First-principles data

crystal & space group & system & theory & remark & result \\
\hline
polar orthorhombic (Pca21) HfO$_{2}$ with In on 3.12% of the cation sites and Ta on 3.12% of the cation sites & - & fully relaxed Hf$_{30}$InTaO$_{64}$ supercell, one special quasi-random structure & HSE06 & not checked against measurements & Hill bulk modulus 215 GPa; Hill shear modulus 116 GPa \\
otherwise H-terminated Si(110) & - & reaction GeCl2(g) → GeCl2* (addition to dangling bonds; the Ge atom bridges the two sites) at two bonded surface atoms (bare Ge and bare Ge), surface cell area 1.25 nm² & r²SCAN+rVV10 & this method missed its lab check on barriers; a barrierless path may exist & activation barrier (from the adsorbed state) 0.19 eV; transition-state energy (relative to the separated reactants) -0.72 eV; reverse barrier 0.38 eV \\
pristine W(110) & - & reaction Hf(MeCp)2Me(OMe) → Hf(MeCp)2(OMe)* + Me* (Hf(MeCp)2Me(OMe) = methoxo(methyl)bis(methylcyclopentadienyl)hafnium) at a full inhibitor layer of pyridine (bound by pyridine → C5H4N* + ½ H2; 4.7 per nm²), less one molecule per cell,, 1.48 nm² surface unit cell & rev-vdW-DF2//r²SCAN+rVV10 & not checked against measurements; a product has no bond to the surface, and might desorb & reaction energy (from the separated reactants to the adsorbed products) 0.13 eV \\
rutile tin dioxide & - & vanadium dopant on a Sn site, charge state +1, free-carrier scattering neglected, defect concentration 1 × 10²⁰ cm⁻³, directionally averaged & r²SCAN + T-matrix and Boltzmann transport & this method missed its lab check on dopants that give free carriers; the defect's scattering is probably a little low; the change in the bonds probably reaches beyond the atoms calculated & lattice thermal conductivity at 300 K (with only the defect's force-constant change) 36.0 W/(m K) \\
pair of neutral S and Nb atoms in vacuum & - & screened-to-unscreened ratio of the internuclear potential, for the lowest state found & scalar-relativistic r²SCAN & not checked against measurements & screening function (1.8 Å apart) -0.000595; screening function (2 Å apart) -0.00109 \\
amorphous In-Ga-Zn-O (In:Ga:Zn = 10:1:1) & - & In atom (with a share of the trapped electrons; neighbours O at 2.20, 2.20, 2.25 and 2.31 Å; nearest metal In at 2.99 Å; 1.68 Å from the defect) at an O vacancy (charge 0; the missing O was bonded to 3 In; nearest metals In at 1.7 Å, In at 2.1 Å, In at 2.1 Å, In at 3.1 Å and In at 3.6 Å) & HSE06 on r²SCAN geometries & such values missed their lab check, which had only other elements; a learned potential made the glass & quadrupole coupling C_Q of ¹¹⁵In 254 MHz; field-gradient asymmetry η 0.70 \\
decomposition of adsorbed CHCCHCC to adsorbed CHCC and adsorbed CHC on Al/Co-terminated CoAl(110) & - & - & r²SCAN+rVV10//rev-vdW-DF2 & the same calculation in rev-vdW-DF2 missed its lab check; the slab's lower magnetic state isn't used & activation barrier from the adsorbed reactant 1.66 eV \\
the gas-phase reaction Ti(NH2)2(NMe2)2 → Ti(NH2)(NMe2)2 + NH2 & - & - & PBE0-D3(BJ) & not checked against measurements & bond dissociation enthalpy at 298 K 356.3 kJ/mol; reaction entropy at 298 K and 1 bar 165 J/(mol K) \\
cubic Al$_{3}$Sc (scandium trialuminide) & No. 221 & diffusion of interstitial Ar, in its equilibrium configuration Ar kicks out a host Al and occupies its site, at the rate-limiting transition state for 3D diffusion, Ar coordinated by 3 Al and 2 Sc, host Al displaced off-lattice & r²SCAN & rough, from a coarse k-mesh & relaxation volume 40.1 Å³ \\
polar orthorhombic HfO$_{2}$ (space group 29) with cation-site Sc at 6.25% and compensating O vacancies on 1.56% of the O sublattice & - & (001) film, +3% biaxial strain, one Hf$_{30}$Sc$_{2}$O$_{63}$ SQS & r²SCAN+rVV10 & - & density 9.679 g/cm³; effective polar phonon frequency 273 cm-1 \\
one Mg atom adsorbed on free-standing monolayer h-BN perforated by a six-atom (one-ring) hole & - & - & r²SCAN+rVV10 & not checked against measurements; the atom falls into the opening, which then holds it; leaving the opening costs more & barrier to pass through the sheet from where it lands 0.00 eV \\
pair of neutral Y and W atoms in vacuum & - & lowest-energy state found, zero impact parameter, as a function of c.m. collision energy & scalar-relativistic LDA & not checked against measurements; lacks spin-orbit coupling, which matters here & distance of closest approach (at 1 eV) 1.759 Å; distance of closest approach (at 3 eV) 1.702 Å; distance of closest approach (at 10 eV) 1.576 Å; distance of closest approach (at 30 eV) 1.400 Å; distance of closest approach (at 100 eV) 1.162 Å \\
reaction Al(N(CH3)2)3* + Ti(N(CH3)2)2Cl2* → Al(N(CH3)2)3Cl* + Ti(N(CH3)2)2Cl* on Al-terminated γ-TiAl(110) & - & - & r²SCAN+rVV10//rev-vdW-DF2 & the same calculation in rev-vdW-DF2 missed its lab check; the slab's lower magnetic state isn't used & activation barrier from the separately adsorbed reactants 1.71 eV \\
pristine Cu(111) & - & reaction HfCp(NMe2)3 → Hf(C5H5)(NMe2)2* + NMe2* (HfCp(NMe2)3 = (cyclopentadienyl)tris(dimethylamido)hafnium) at a full inhibitor layer of acetic acid (bound by AcOH → C2H3O2* + ½ H2; 6.7 per nm²), less one molecule per cell,, 1.48 nm² periodic slab, gas held at 10 Pa & transition-state theory on r²SCAN+rVV10 & not checked against measurements; a surface atom is drawn up, over an unknown barrier; from a constrained structure, not a true saddle; the inhibitors move aside, over an unknown barrier; with estimated vibrations & log10 of the prefactor of the reaction from the adsorbed state in s⁻¹ (250 °C) 9.8; log10 of the rate constant of the reaction from the adsorbed state in s⁻¹ (250 °C) -2.1 \\
SiH$_{2}$Cl$_{2}$ surface species on a Mo$_{5}$Si$_{3}$(110) slab with silicon termination & - & - & optB88-vdW//rev-vdW-DF2 & the same calculation in rev-vdW-DF2 missed its lab check on binding energies & harmonic free energy of adsorption at 10 Pa (200 °C) -0.05 eV; harmonic free energy of adsorption at 10 Pa (300 °C) 0.20 eV; harmonic free energy of adsorption at 10 Pa (400 °C) 0.45 eV \\
polar orthorhombic (Pca21) ZrO$_{2}$ with Mg on 3.12% of the cation sites and W on 3.12% of the cation sites & - & fully relaxed Zr$_{30}$MgWO$_{64}$ supercell, one special quasi-random structure & r²SCAN+rVV10 & - & volume per cation site 33.75 Å³; mean polar displacement of the anions from their fluorite sites 0.281 Å \\
cubic calcium fluoride & - & v$_\text{F}$-v$_\text{Ca}$ pair, ground-state structure at each charge state q & HSE06 & the supercell may bias an open shell's anisotropy; not checked against measurements & change in formation energy at a hydrostatic volume change of -1.5% (charge -2, Fermi level at the valence band top) 141 meV; change in formation energy at a hydrostatic volume change of +1.5% (charge -2, Fermi level at the valence band top) -150 meV; change in formation energy at -2% biaxial strain in the (001) plane in the most favourable orientation (charge -2, Fermi level at the valence band top) 113 meV; change in formation energy at +2% biaxial strain in the (001) plane in the most favourable orientation (charge -2, Fermi level at the valence band top) -565 meV; change in formation energy at -1% strain under uniaxial stress along [110] in the most favourable orientation (charge -2, Fermi level at the valence band top) 17 meV; change in formation energy at +1% strain under uniaxial stress along [110] in the most favourable orientation (charge -2, Fermi level at the valence band top) -72 meV \\
an adlayer of MeCp on Ir(111) & - & 1.61 nm² cell & r²SCAN+rVV10//rev-vdW-DF2 & not checked against measurements; a forced packing, past saturation & mean formation energy per adsorbate (4.3 per nm², against CH4(g) and H2(g)) 6.42 eV \\
gas-phase reaction Ga(NEtMe)3 → Ga(NEtMe)2 + NEtMe & - & - & PBE0-D3(BJ) & - & Ga-N distance to the leaving ligand in the reactant 1.830 Å; total Wiberg-Mayer bond order to the leaving ligand 0.90; relaxed force constant of the bond that breaks 321 N/m; Bader charge on the leaving ligand in the reactant -0.56 e; electronic dissociation energy to unrelaxed fragments 310 kJ/mol \\
additional silver atom in the amorphous Ta$_{36}$Si$_{14}$N$_{50}$ matrix & - & largest interstitial voids as initial sites, relaxed, arithmetic mean over sites & r²SCAN & a learned potential made the glass & Bader charge of Ag (at rest) 0.26 e; Bader volume of Ag (at rest) 16.3 Å³; magnetic moment of Ag (at rest) 0.0 μB; distance from Ag to its nearest atom (at rest) 2.23 Å \\
amorphous indium gallium oxide with an atomic In:Ga ratio of 1:2 & - & O atom (neighbours Ga at 1.89 Å (which has 5 O), Ga at 2.07 Å (5 O), In at 2.09 Å (5 O), In at 2.22 Å (6 O); 3.97 Å from the defect) at an O vacancy (charge +2; the missing O was bonded to 2 In and 1 Ga; nearest metals Ga at 2.1 Å, In at 2.4 Å, In at 2.7 Å, Ga at 3.0 Å and Ga at 3.4 Å) & HSE06 ΔSCF on r²SCAN geometries & not checked against measurements; a learned potential made the glass; without the cell's charged background, about 0.2 eV higher per unit of positive charge & core-level O 1s binding-energy shift (relative to its element's mean in the defect-free film) 0.33 eV \\
Mo at the (10$\bar{1}$3)[1$\bar{2}$10] symmetric tilt grain boundary of hcp Ru & - & one impurity atom per 0.67 nm² & RPBE & the same calculation in r2SCAN missed its lab check & segregation energy from a substitutional site in bulk Ru (negative if bound) (most stable site) -0.23 eV \\
product complex of the gas-phase protolysis Ir(C2H4)2Cp + HI → Ir(C2H4)2I + CpH & - & singlet state & ωB97X-D3(BJ) & - & Ir-C distance (bond that the reaction breaks) 2.16 Å; Ir-C Mayer bond order (bond that the reaction breaks) 2.27; H-I distance (bond that the reaction breaks) 2.78 Å; H-I Mayer bond order (bond that the reaction breaks) 0.00; Ir-I distance (bond that the reaction forms) 2.69 Å; Ir-I Mayer bond order (bond that the reaction forms) 0.73 \\
methylated amorphous SiO2 (a model of SiOCH), with 2.8 Si-CH3 and 1.4 OH per nm² & - & reaction OH* + triazole → C2H2N3* + H2O (triazole = 1,2,4-triazole), 1.45 nm² cell, gas at 10 Pa & transition-state theory on ωB97M-V//r²SCAN+rVV10 & r2SCAN+rVV10 missed its lab check on sticking probabilities; one patch of a glass that a learned potential made; the slab may have a lower form & log10 of the net rate per site in s⁻¹, ignoring competing reactions (150 °C) -7.0; log10 of the net rate per site in s⁻¹, ignoring competing reactions (250 °C) -5.9; log10 of the net rate per site in s⁻¹, ignoring competing reactions (350 °C) -5.1; log10 of the net rate per site in s⁻¹, ignoring competing reactions (450 °C) -4.5 \\